Calculated properties

r²SCAN predicts that TiSi<sub>3</sub>O<sub>8</sub> [C2/m] (on the lattice of GeSi3O8) (remark: doubtful) has a conduction-band effective mass of 2.36 m0.

PBEsol gives a freestanding sheet of Hf<sub>4</sub>Se<sub>3</sub>S<sub>5</sub> (+1.2% biaxial strain in its plane) an ionisation energy of 6.0 eV.

r²SCAN predicts that CsCoP<sub>3</sub>O<sub>9</sub> [P1] has a largest atomic spin magnetic moment of 2.750 Bohr magnetons.

MACE-MPA-0 (machine-learned potential) gives In<sub>2</sub>Al<sub>4</sub>P<sub>3</sub>As<sub>3</sub> [Cm] a V/N of 24 Å³ per atom.

PET-OMat-S (machine-learned potential) gives ZrTa<sub>3</sub>C<sub>4</sub> [Pmmm] an incompressibility of 287 GPa.

PBE0@PBE gives W<sub>2</sub>Mo<sub>2</sub>S<sub>3</sub>Te<sub>5</sub> [Pm] (-3.6% biaxial strain in the (001) plane) a computed smallest direct gap of 1.635 eV.

AM05 predicts that Mn<sub>3</sub>Ge [Pm-3m] (remark: doubtful: it includes the strain energy of another functional's geometry) has an E − E(P63/mmc) of 30.07 meV/atom.

LDA gives a freestanding sheet of BiCl<sub>3</sub> an ionisation energy of 7.8 eV.